DFT results

Q: What does r2SCAN+rVV10 give for SrIn(BF<sub>4</sub>)F<sub>2</sub> (P1)?
A: The energy above hull (E<sub>hull</sub>) is 127 meV/atom, the energy of cohesion is 4.97 eV atom⁻¹ and the crystal density is 3.60 g/cm3.

Task: estimate the r2SCAN result for the YPd<sub>2</sub>Ge<sub>2</sub> (103) surface (I4/mmm) (top layer Pd, then Ge).
Answer: work function Φ 4.18 eV

Q: What does r2SCAN give for the La<sub>4</sub>V<sub>5</sub>Si<sub>4</sub>O<sub>22</sub> (010) surface (C2/m) (top layer a half layer of V<sub>2</sub>O<sub>12</sub>, then La<sub>4</sub>V<sub>3</sub>Si<sub>4</sub>O<sub>10</sub>)?
A: The out-of-plane displacement of outer vanadium atoms (positive away from the slab centre) is 0.21 Å.

Task: estimate the r2SCAN result for the (110) surface of P2O5 (Fdd2) (ending in O over O and P).
Answer: out-of-plane displacement of outer oxygen atoms (positive away from the slab centre) 0.42 Å

Q: What does r2SCAN with HSE06 band edges give for nitrogen at the sulfur position in wurtzite-stannite Cu<sub>2</sub>HgGeS<sub>4</sub> (Wyckoff 2a (0, 0.71, 0.65), at the chemical potential limit that most favors the defect)?
A: The defect formation energy E^f for a mid-gap Fermi level is 2.88 eV.

Q: What does r2SCAN give for the La<sub>4</sub>Co<sub>3</sub>MnO<sub>12</sub> (100) surface (P-1) (top layer O, then O and O and, on the other side, top layer 2 O, then O)?
A: The γ<sub>avg</sub> is 1.39 J m⁻² and the mean direction-averaged surface stress (tensile positive) is 1.1 N/m.

Q: What does HSE06 give for O on As's site next to O on As's site in zinc-blende AlAs (F-43m) (remark: the host may rearrange around O_As–O_As(-2))?
A: The metastable (2-/1-) thermodynamic transition level above the valence band edge is 1.66 eV and the metastable (2-/1-) thermodynamic transition level below the conduction band edge is 0.43 eV.

Task: estimate the r2SCAN with HSE06 band edges result for aluminum at the titanium position in brookite TiO<sub>2</sub> (Pbca).
Answer: unpaired electron count at charge +2 1, unpaired electron count at charge +1 0.00 and unpaired electron count at charge -1 0.00

Q: What does r2SCAN with HSE06 band edges give for antisite zinc on the gallium sublattice in AgZn<sub>3</sub>GaS<sub>5</sub> (P1) (1a position with (x, y, z) = (0.01, 0.19, 0.6)) (remark: further charges may be stable)?
A: The (1-/1+) thermodynamic transition level above the valence band edge is 0.22 eV and the (1-/1+) thermodynamic transition level below the conduction band edge is 2.63 eV.

Task: estimate the r2SCAN with HSE06 band edges result for cobalt at the zinc position in petedunnite (CaZnSi<sub>2</sub>O<sub>6</sub>) (C2/c) (remark: further charges may be stable).
Answer: ZPL position for hole capture by a center of charge -1 5.40 eV, lattice relaxation energy for hole capture by the -1 charge state 1.22 eV, mean phonon energy ħω for hole capture at q = -1 67 meV, HR factor S, lower limit (h⁺ capture, charge state -1) 18.2, classical hole capture barrier from the configuration coordinate diagram (initial charge -1) 3.56 eV and peak photon energy emitted if hole capture by the -1 charge state is radiative 4.18 eV

Q: What does PBE0 give for lanthanum at the hafnium position adjacent to lanthanum at the hafnium position in monoclinic HfO<sub>2</sub> (P2<sub>1</sub>/c) (remark: the host may rearrange around La_Hf–La_Hf(0))?
A: The E<sub>b</sub> (La<sub>Hf</sub><sup>×</sup> + La<sub>Hf</sub><sup>×</sup> -> (La<sub>Hf</sub>-La<sub>Hf</sub>)<sup>×</sup>, positive = bound) is 0.84 eV.

Q: What does r2SCAN+U give for a neutral vacancy on the chromium sublattice in α-SrCr<sub>2</sub>O<sub>4</sub> (4e site (0.25, 0.01, 0.5), under Cr-rich conditions)?
A: The ΔM<sub>tot</sub> is 4 Bohr magnetons.

Task: estimate the HSE06 result for the (10-11) surface of SrZrN2 (R-3m) (ending in half a plane of Sr over N, from the bulk band edges).
Answer: ionization energy 2.60 eV

Task: estimate the r2SCAN with HSE06 band edges result for Si on Al's site in ZnAl2S4 (Fd-3m) (in the growth that favours it most).
Answer: defect formation energy E^f for a mid-gap Fermi level 0.65 eV

Q: What does HSE06 give for antisite magnesium on the lithium sublattice in LiMg<sub>2</sub>RuH<sub>7</sub> (P6<sub>3</sub>/mmc)?
A: The (0/1+) thermodynamic transition level above the valence band edge is 4.50 eV and the (0/1+) thermodynamic transition level below the conduction band edge is 0.05 eV.

Q: What does r2SCAN+rVV10 give for the Cs<sub>2</sub>AgSbCl<sub>6</sub> double perovskite (110) surface (top layer a half layer of Cl, then Cs<sub>2</sub>AgSbCl<sub>2</sub>)?
A: The calculated surface electronic gap is 1.38 eV.

Task: estimate the r2SCAN with HSE06 band edges result for a vacancy on the zirconium sublattice in RbZr<sub>2</sub>(PO<sub>4</sub>)<sub>3</sub> (R-3c) (defect formation energy minimized over growth conditions).
Answer: defect formation energy of the +3 charge state for E<sub>F</sub> at the valence band edge 3.76 eV, defect formation energy of the 0 charge state for E<sub>F</sub> at the valence band edge 8.41 eV, defect formation energy of the -1 charge state for E<sub>F</sub> at the valence band edge 10.67 eV, defect formation energy of the -2 charge state for E<sub>F</sub> at the valence band edge 12.78 eV, defect formation energy of the -3 charge state for E<sub>F</sub> at the valence band edge 14.62 eV and defect formation energy of the -4 charge state for E<sub>F</sub> at the valence band edge 18.20 eV

Q: What does r2SCAN give for a random alloy of Co0.5Cu1.5MnSn (Fm-3m)?
A: The V/N is 14.5 Å3/atom.

Task: estimate the r2SCAN result for the CsTaB<sub>2</sub>O<sub>6</sub> (110) surface (Pmn2<sub>1</sub>) (top layer O (out of BO<sub>2</sub>), then BO (out of BO<sub>2</sub>) and 2 O).
Answer: E<sub>surf</sub> 0.89 J m⁻²

Task: estimate the r2SCAN+rVV10 result for the La<sub>5</sub>Sb<sub>3</sub>Br (10-10) surface (P6<sub>3</sub>/mcm) (top layer La, then La and Sb).
Answer: work function Φ 2.90 eV

Q: What does r2SCAN give for the K<sub>3</sub>Zr(SO<sub>4</sub>)F<sub>5</sub>·H<sub>2</sub>O (010) surface (P2<sub>1</sub>/c) (top layer O (out of SO<sub>2</sub>), then H, O, SO (out of SO<sub>2</sub>), H, O, O, 2 K, F, K, ZrF<sub>2</sub>, F, F, F, F, ZrF<sub>2</sub>, K, F, 2 K, O, O, H and SO<sub>2</sub>)?
A: The position of filled surface states above the valence band edge is 0.43 eV and the direction-averaged surface stress (tensile positive) is 0.4 N/m.

Task: estimate the r2SCAN+U result for the (11-20) surface of CuCrO2 (P63/mmc) (ending in CuCrO2 over CuCrO2).
Answer: out-of-plane displacement of outer chromium atoms (positive away from the slab centre) -0.17 Å, out-of-plane displacement of outer oxygen atoms (positive away from the slab centre) -0.05 Å and out-of-plane displacement of outer copper atoms (positive away from the slab centre) -0.18 Å

Task: estimate the r2SCAN with HSE06 band edges result for molybdenum at the antimony position in BaSb<sub>2</sub>O<sub>6</sub> (P-31m).
Answer: ZPL position for hole capture by a center of charge 0 3.05 eV, lattice relaxation energy for hole capture by the 0 charge state 0.88 eV, mean phonon energy ħω for hole capture at q = 0 71 meV, HR factor S, lower limit (h⁺ capture, charge state 0) 12.4, classical hole capture barrier from the configuration coordinate diagram (initial charge 0) 1.34 eV and peak photon energy emitted if hole capture by the 0 charge state is radiative 2.17 eV

Task: estimate the HSE06 result for hydrogen interstitial migration in ZnS (F-43m) (zinc-blende, charge state -1).
Answer: 3D migration energy barrier E<sub>m</sub> 1.09 eV